Calculated properties

Within DFT-r2SCAN, Hf5ZrSi3 in Amm2 is found to have an incompressibility of 143 GPa.
La4In3 in R-3 was studied in DFT-PBEsol, where its incompressibility equals 49 GPa.